crystal & space group & case & functional & remark & result \\
\hline
Ca$_4$GeTeSe$_4$ & I4/m & - & DFT (r2SCAN) & - & hole mass (harmonic mean over directions) 0.167 m_e; energy of mixing from Ca4GeSe5 and Ca4GeTe5 in the I4 structure 11.86 meV/atom \\
Al2MnWO8 & Cmmm & - & r2SCAN+rVV10 & doubtful & hole mass (harmonic mean over directions) 2.150 m_e \\
Pb$_4$TeSO$_{10}$ & Cm & - & DFT (r2SCAN) & - & hole mass (harmonic mean over directions) 1.726 m_e; highest zone-centre vibration of the computed cell 1055 cm⁻¹; energy of mixing from Pb2SO5 and Pb2TeO5 in the C2/m structure 13.15 meV/atom \\
IrAsTe & Pca2$_1$ & - & rev-vdW-DF2 & - & hole mass (harmonic mean over directions) 0.329 m_e \\
SnCu$_2$Cl$_6$ & R3 & 2D sheet, 1L nanosheet & r2SCAN+D3(BJ) & - & hole mass (harmonic mean over directions) 1.831 m_e \\
AlCdCl$_4$ & P$\bar{1}$ & 2D sheet, 2-layer-thick film & HSE06+D3 & doubtful & hole mass (harmonic mean over directions) 4.535 m_e \\
SnInBr$_3$ & R$\bar{3}$ & - & DFT (PBEsol) & - & hole mass (harmonic mean over directions) 0.557 m_e; elastic constant C11 10.81 GPa; elastic constant C12 11.53 GPa; elastic constant C13 12.52 GPa; elastic constant C33 17.30 GPa \\
Mg2Cd2SeTe3 & Pm & - & DFT (r2SCAN) & - & hole mass (harmonic mean over directions) 0.445 m_e; shear modulus (Hill average) 14.03 GPa; Young's modulus (Hill average) 37.80 GPa; Poisson's ratio (Hill average) 0.347; longitudinal speed of sound in a polycrystal 3.581 km/s; transverse speed of sound in a polycrystal 1.732 km/s \\